Calculations on C interstitial near the amorphous HfO₂/amorphous InGaZn₄O₇ interface (4.5 Å into the amorphous InGaZn4O7 from interface 2, bonded to 3 O at charge +4, bonded to 1 Ga + 2 O at charge +2) with r2SCAN meta-GGA (remark: one site in one model; one charge is only metastable; the glass itself may hold the carrier; includes a wider rearrangement of the stack; the defect moves or rebonds away from this site; not converged with the cell's size; the same calculation in HSE06 missed its lab check) yield an E_t − E_v (+4/+3), a-InGaZn₄O₇ of 1.64 eV.